- tetragonal Sr4Cu4SOSe2F4 (space group I4mm): HSE (remark: doubtful: the cell and its end members may not have kept one structure) excess enthalpy over a mechanical mixture of P4mm Sr<sub>2</sub>Cu<sub>2</sub>SSeF<sub>2</sub> and P4mm Sr<sub>2</sub>Cu<sub>2</sub>OSeF<sub>2</sub> 2.947 meV per atom